First-principles data

Compound	Symmetry	System	Theory	Remark	Result
V6PtSi	Pm-3	(001) biaxial strain, ε_∥ = -2.25%, ε_⊥ = 0	PET-OMat-S (machine-learned potential)	-	energy relative to the unstrained cell 21.15 meV/atom; mean in-plane stress, positive in tension -11.84 GPa
AlBiFe2O6	R3	uniaxial [0001] strain of -0.75%	DFT-PBEsol	-	hole mass (harmonic mean over directions) 1.601 m_e; largest spin moment on one atom 3.637 μB; energy relative to the unstrained cell 0.356 meV/atom; uniaxial stress, positive in tension -1.190 GPa
Sc2AlP3	P-6m2	under an applied pressure of 5 GPa	DFT (LDA)	-	volume 17 Å³ per atom
MgAl2H8 (magnesium alanate)	-	two-dimensional (2D) nanosheet, under an in-plane biaxial strain of +1.5%	LAK	-	electron affinity 2.9 eV
YAlN2	P3m1	-	LAK	-	computed smallest direct gap 3.245 eV
Nb4SSe7	P3m1	-3% equibiaxial strain in (0001)	r2SCAN+rVV10	doubtful	density of states within about 0.4 eV of the Fermi level 0.649 states/eV per atom
HfZrO4 (HZO)	I-4m2	-	DFT-PBEsol	-	volume 14 Å³ per atom
Cd2SSe	P3m1	+2.25% equibiaxial strain in (11-20)	DFT-PBEsol	-	strain normal to the (11-20) plane -2.380 %